Calculated properties

Task: estimate the DFT (PBEsol) result for the (010) facet of Ba1 Ca3 Ge2 [Pmc2_1] (9.0-Å-thick slab).
Answer: γ_surf 0.7 J/m2

Q: What does BEEF-vdW give for the Rh(Y)[0] defect in Ni1 Rh1 Sc1 Y1 [F-43m] (32-atom supercell)?
A: The DOS within ~0.4 eV of EF is 0.652 states/eV per atom.